Task: estimate the RPBE result for H at the Σ9 (114)[1-10] symmetric tilt grain boundary in fcc Rh (0.82 solute atoms per nm²) (remark: the same calculation in r2SCAN missed its lab check).
Answer: segregation energy from its most stable site in bulk Rh (negative if bound) (most stable site) -0.18 eV

Q: What does PBEsol give for Cu diffusion along the coincidence interface of Rh(111) with Si-terminated 3C-SiC(111) (matched at 4:3 surface cells, rotated by 30°, SiC strained by 0.7% and 0.7%) (remark: the same calculation in r2SCAN missed its lab check; an idealized interface; may depend on the cell's width)?
A: The segregation energy from its most stable site in bulk Rh (negative if bound) is -0.20 eV.

Q: What does r2SCAN give for Cu interface diffusion at the Rh(111) ∥ β-Si3N4(0001) CSL interface (matched at 25:3 surface cells, rotated by 30°, Si3N4 strained by 2% and 2%) (remark: this method missed its lab check; an idealized interface)?
A: The segregation energy from its most stable site in bulk Rh (negative if bound) is -0.51 eV.